DFT results

* bare Cu(111), ordered monolayer of the thiol C6H6S (R-SH → RS* + ½ H2, R = phenyl), 5.21 molecules per nm², 2 per cell: r2SCAN+rVV10 on rev-vdW-DF2 geometries (remark: not checked against measurements) work function of the uncoated surface 4.97 eV